Computed values

## NbMo (Imma)
DFT-LDA results
computed bandgap: 0.00 eV

## NbMoB2 (Amm2)
HSE03 results
computed bandgap: 0.00 eV

## KBaHgBi (F-43m)
HSEsol results
computed E_g^dir: 1.260 eV

## Mg2AuIn (P4/mmm)
GGA-PBEsol results
bulk elastic modulus: 67 GPa

## CaSnZnSb2 (Cmc21)
GGA-PBEsol results
theoretical density: 5.865 g/cm³
⟨d_NN⟩: 2.884 Å
Ca-site bond length averaged over the 11 nearest neighbours: 3.419 Å

## silicon monotelluride (Cmc21), (010) in-plane biaxial strain of -3%
HSE06+D3(BJ) results
volume: 25.6 A^3/atom

## LaIrPt (Imma), constrained to the LaIrNi lattice
BLYP results
DOS near E_F (about ±0.2 eV): 0.616 states/eV per atom

## AlInSiS (Cc)
GGA-PBEsol results
Voigt–Reuss–Hill shear modulus: 27.06 GPa
Young's modulus E in the Hill approximation: 70.54 GPa
highest Γ-point phonon frequency of the simulation cell: 461.2 cm⁻¹
Al2SiS–In2SiS mixing energy (I-42d endmembers as reference): -9.495 meV/atom
VRH Poisson's ratio: 0.303
polycrystalline longitudinal sound velocity: 5.235 km/s